r²SCAN+rVV10 gives S1 Se3 Sn1 Zr1 (space group Cm, no. 8) a ΔEf of -1.1 eV/atom.

DFT-LDA gives copper cobalt phosphide (CuCoP) (space group P4/nmm, no. 129) a ΔEf of -0.4 eV/atom.